Calculated properties

We ran r2SCAN, harmonic on cristobalite-type boron phosphate (element: B) and found that its one-dimensional root-mean-square displacement of boron at 298 K from r2SCAN is 0.069 Å.